Bi3TeS2 (space group P-3m1) was studied in r²SCAN+rVV10, where its bulk modulus equals 33 GPa.

BaYCuCoO5 (space group P4mm, tetragonal) was studied in r²SCAN+U shifted to the HSE06 gap, where its refractive index at long wavelengths equals 2.37, its electronic permittivity equals 5.60, its refractive index at 589 nm equals 2.66, its birefringence at long wavelengths equals 0.183, its birefringence at 589 nm equals 0.400 and its onset of direct absorption at 1 per μm equals 2.66 eV.

AlTa7N8 (space group Fm-3m, cubic) was studied in r2SCAN, where its elastic constant (C11) equals 722 GPa, its elastic constant (C12) equals 146 GPa and its elastic constant (C44) equals 69.9 GPa.

BaCoTeO6 (space group C2) was studied in r²SCAN+U, where its electrons per atom (filled shells, Te 5p) equals 1.2, its band centre from the valence band top (filled shells, Te 5p) equals -5.03 eV, its electrons per atom (filled shells, O 2p) equals 5.0 and its band centre from the valence band top (filled shells, O 2p) equals -2.34 eV.

C12H9CdCl2N3 (space group P-1) was studied in r²SCAN+rVV10, where its mean Bader charge (Cd) equals 1.22 e, its mean Bader charge (C) equals 0.24 e, its mean Bader charge (N) equals -1.32 e, its mean Bader charge (H) equals 0.13 e and its mean Bader charge (Cl) equals -0.67 e.

Li2SiSe3 (space group Cmc21) was studied in r2SCAN, where its mean electron effective mass equals 0.66 m_e.

Sc2Pd2Sn (space group R-3m, rhombohedral) was studied in r2SCAN, where its colour CIELAB (L*) equals 75, its colour CIELAB (a*) equals 4, its colour CIELAB (b*) equals 0.00 and its colour CIELAB (C*) equals 4.

FrK(ClO4)2 (space group R-3m, rhombohedral) was studied in r2SCAN, where its mean electron effective mass equals 0.53 m_e.